| Formula | Symmetry | Theory | Remark | Highest phonon wavenumber at q = 0 (without LO–TO splitting) [cm⁻¹] |
|---|---|---|---|---|
| PbFBr | P4/nmm | r²SCAN | without LO-TO splitting | 272 |